DFT results

tetragonal HfNi2Ga5 (I4/mmm, tetragonal) by DFT-r2SCAN => nearest neighbours (Ni–Ga) 2.39 Å, nearest neighbours (Hf–Ga) 2.80 Å
orthorhombic ordered K2AuSb0.5As0.5 (Amm2, orthorhombic) by r2SCAN+rVV10 => nearest neighbours (Au–As) 2.50 Å, nearest neighbours (Au–Sb) 2.65 Å, nearest neighbours (K–K) 3.36 Å, nearest neighbours (K–As) 3.40 Å
hexagonal Ti4C2SbSe (P-6m2, hexagonal) by DFT-r2SCAN => nearest neighbours (Ti–C) 2.16 Å, nearest neighbours (Ti–Se) 2.62 Å, nearest neighbours (Ti–Sb) 2.89 Å
hexagonal TiAu3Zn5 (P63/mcm, hexagonal) by DFT-r2SCAN => nearest neighbours (Au–Zn) 2.56 Å, nearest neighbours (Ti–Ti) 2.72 Å, nearest neighbours (Zn–Zn) 2.72 Å
orthorhombic TiNb5Mo6 (Immm, orthorhombic) by DFT-r2SCAN => nearest neighbours (Nb–Mo) 2.76 Å, nearest neighbours (Ti–Mo) 2.78 Å
orthorhombic YPt6Cu6 (Immm, orthorhombic) by DFT-r2SCAN => nearest neighbours (Cu–Cu) 2.48 Å, nearest neighbours (Pt–Cu) 2.56 Å, nearest neighbours (Y–Pt) 2.94 Å
orthorhombic Sc3GaS2 (Immm, orthorhombic) by DFT-r2SCAN => nearest neighbours (Sc–S) 2.60 Å, nearest neighbours (Sc–Ga) 2.67 Å
cubic ScIrPdGa (F-43m, cubic) by DFT-r2SCAN => nearest neighbours (Ir–Ga) 2.72 Å, nearest neighbours (Sc–Ir) 2.72 Å, nearest neighbours (Sc–Pd) 2.72 Å
rhombohedral SrRh2Ir (R-3m, rhombohedral) by DFT-r2SCAN => nearest neighbours (Rh–Ir) 2.54 Å, nearest neighbours (Sr–Ir) 3.15 Å, nearest neighbours (Sr–Rh) 3.16 Å
orthorhombic Mg2Ag2Ga (Cmc21, orthorhombic) by DFT-r2SCAN => nearest neighbours (Ag–Ga) 2.67 Å, nearest neighbours (Mg–Ag) 2.71 Å
double perovskite Pb2MnWO6 (Pnma, orthorhombic) by r2SCAN+U => nearest neighbours (W–O) 1.80 Å, nearest neighbours (Mn–O) 2.13 Å, nearest neighbours (Pb–O) 2.38 Å
tetragonal Fe3Ni12Cu (P4/mmm, tetragonal) by DFT-r2SCAN => nearest neighbours (Fe–Ni) 2.45 Å, nearest neighbours (Ni–Cu) 2.48 Å, nearest neighbours (Ni–Ni) 2.48 Å